Within r²SCAN+D3(BJ)-ATM, a neutral Y vacancy (site 3 of 3) in Y5HfN6 (space group C2/m) (36-atom cell) is found to have an average DOS within approximately ±0.4 eV of the Fermi level of 0.023 states/eV per atom.

Vac(Ba)⁰ in Ba2Pd4SnSb3 (space group P-4m2, No. 115) (30-atom host supercell) was studied in HISS, where its average DOS within approximately ±0.4 eV of the Fermi level equals 0.420 states/eV per atom.

Within HSE06, Cl(F) in AgTeF6 (space group P-31c, No. 163) (1-in-24 replacement) is found to have an average DOS within approximately ±0.4 eV of the Fermi level of 0.171 states/eV per atom.

Within r2SCAN, Nb3Pd (space group Pm-3n, No. 223) is found to have an average DOS within approximately ±0.4 eV of the Fermi level of 1.067 states/eV per atom.

Within HISS, a neutral La-on-Ca antisite in CaMg5La2 (space group C2/m) (32-atom cell) is found to have an average DOS within approximately ±0.4 eV of the Fermi level of 0.611 states/eV per atom.

YRh2Sn (space group P63/mmc) was studied in r²SCAN+SOC, where its average DOS within approximately ±0.4 eV of the Fermi level equals 0.709 states/eV per atom.

B11 TiAg (space group P4/nmm, No. 129) was studied in HSEsol, where its average DOS within approximately ±0.4 eV of the Fermi level equals 0.314 states/eV per atom.

A neutral Se vacancy (next to 2 Mo and 1 Nb) in a sheet of NbMoSe4 (36-atom cell) was studied in r2SCAN, where its average DOS within approximately ±0.4 eV of the Fermi level equals 0.450 states/eV per atom.

Zr substituting for Ti in TiRuAl5 (space group P4/mmm) (1 in 4) was studied in r²SCAN-L, where its average DOS within approximately ±0.4 eV of the Fermi level equals 0.404 states/eV per atom.

Va(N)⁰ in TiVN (space group P3m1, No. 156) (27-atom host supercell) was studied in r2SCAN, where its average DOS within approximately ±0.4 eV of the Fermi level equals 0.565 states/eV per atom.

Ag(Cu) in Cu2CdSnSe2Te2 (space group Fmm2, No. 42) (1-in-8 replacement) was studied in MS0, where its average DOS within approximately ±0.4 eV of the Fermi level equals 0.129 states/eV per atom.

NbRhPtPd (space group I-4m2) was studied in LDA, where its average DOS within approximately ±0.4 eV of the Fermi level equals 0.700 states/eV per atom.

ScHf3N4 (space group Pm-3m, No. 221) was studied in HSE06, where its average DOS within approximately ±0.4 eV of the Fermi level equals 0.236 states/eV per atom.

SrCa2YPt (space group P4/mmm, No. 123) was studied in WC, where its average DOS within approximately ±0.4 eV of the Fermi level equals 0.727 states/eV per atom.

TiRu2NiSi2 (space group P4mm, No. 99) was studied in BEEF-vdW, where its average DOS within approximately ±0.4 eV of the Fermi level equals 0.666 states/eV per atom.

Bi(Sn) (site 4 of 5) in ordered Sn0.4375Ge0.125Si0.4375 (space group P2, No. 3) (1-in-14 replacement) was studied in optPBE-vdW, where its average DOS within approximately ±0.4 eV of the Fermi level equals 0.179 states/eV per atom.

Within r2SCAN, Y3AsTe2 (space group P-3m1, No. 164) is found to have an average DOS within approximately ±0.4 eV of the Fermi level of 0.474 states/eV per atom.

Hg(Al) (site 3 of 6) in MnCu3Al6 (space group P3m1, No. 156) (1-in-24 replacement) was studied in PBEsol, where its average DOS within approximately ±0.4 eV of the Fermi level equals 0.366 states/eV per atom, its spin polarization near the Fermi level equals -37.14 % and its largest atomic spin magnetic moment equals 1.623 Bohr magnetons.

Within PBEsol, Vac(Mo)⁰ (site 1 of 2) in TaMo2ReSe8 (space group Pmm2, No. 25) (24-atom host supercell) is found to have an average DOS within approximately ±0.4 eV of the Fermi level of 0.450 states/eV per atom and a largest atomic spin magnetic moment of 0.000 Bohr magnetons.

Mg2Sc2Pd5Pt7 (space group I-42m, No. 121) was studied in HSE06, where its average DOS within approximately ±0.4 eV of the Fermi level equals 0.641 states/eV per atom and its excess enthalpy over a mechanical mixture of P4/mmm MgScPd6 and P4/mmm MgScPt6 equals 8.821 meV atom⁻¹.

Within r²SCAN+rVV10, HfIrNi (space group P21/m, No. 11) is found to have an average DOS within approximately ±0.4 eV of the Fermi level of 0.667 states/eV per atom.

Ta2CrMn3 (space group R-3m, No. 166) was studied in PBEsol, where its average DOS within approximately ±0.4 eV of the Fermi level equals 1.250 states/eV per atom, its spin polarization near the Fermi level equals 8.25 % and its largest atomic spin magnetic moment equals 0.864 Bohr magnetons.

Pd(Ni) in Fe6Co3PtNi2 (space group P4/mmm, No. 123) (12.5% Pd-doped) was studied in r2SCAN, where its average DOS within approximately ±0.4 eV of the Fermi level equals 0.649 states/eV per atom, its spin polarization near the Fermi level equals -56.23 %, its M_tot per cell equals 98.28 Bohr magnetons and its largest atomic spin magnetic moment equals 3.052 Bohr magnetons.

Pd(V)⁰ (site 2 of 7) in V13Pd3 (space group Amm2, No. 38) (32-atom host supercell) was studied in r²SCAN+SOC, where its average DOS within approximately ±0.4 eV of the Fermi level equals 0.939 states/eV per atom.

Fe13Ga9 (space group C2/m, No. 12) was studied in r²SCAN+rVV10, where its average DOS within approximately ±0.4 eV of the Fermi level equals 0.476 states/eV per atom, its spin polarization near the Fermi level equals -36.08 % and its largest atomic spin magnetic moment equals 2.794 Bohr magnetons.

Vac(Zn)⁰ (site 1 of 2) in Zr5Zn2Sn (space group Fmmm, No. 69) (32-atom host supercell) was studied in PBEsol, where its average DOS within approximately ±0.4 eV of the Fermi level equals 1.260 states/eV per atom.

La2Rh4AgAs3 (space group C222) was studied in HSE06, where its average DOS within approximately ±0.4 eV of the Fermi level equals 0.340 states/eV per atom.

V7Rh (space group I4/mmm, No. 139) was studied in LDA, where its average DOS within approximately ±0.4 eV of the Fermi level equals 1.009 states/eV per atom.

Within r²SCAN+rVV10, TaCo2Al5 (space group P2/m) is found to have an average DOS within approximately ±0.4 eV of the Fermi level of 0.530 states/eV per atom.

La2FeZnC (space group P4/mmm, No. 123) was studied in BLYP, where its average DOS within approximately ±0.4 eV of the Fermi level equals 0.721 states/eV per atom.

Within r2SCAN, Zn(Al) (next to 4 Ag and 8 Al) in NiAgAl3 (space group I4mm, No. 107) (1-in-15 replacement) is found to have an average DOS within approximately ±0.4 eV of the Fermi level of 0.369 states/eV per atom.

Within optB86b-vdW, O(N) (site 2 of 3) in Zr3Nb2MoN6 (space group P-6m2, No. 187) (16.7% O-doped) is found to have an average DOS within approximately ±0.4 eV of the Fermi level of 0.403 states/eV per atom.